First-principles data

| Crystal | Space group | Case | Functional | Lowest zone-center optical phonon frequency (negative if imaginary) [cm⁻¹] |
|---|---|---|---|---|
| BeO | P42/mnm | -1% biaxial strain in the (001) plane | Tersoff (force field) | 170.2 |